Computed values

formula & symmetry & system & functional & remark & total spin magnetic moment of the cell [μ_B] & maximum local spin moment [μ_B] \\
\hline
sodium hexafluorobismuthate & R3̄ & neutral V_Na, supercell size: 32 atoms & PBEsol & doubtful: it relaxed to a cell whose proportions differ from the given one's by over 8% & 1 & 0.101 \\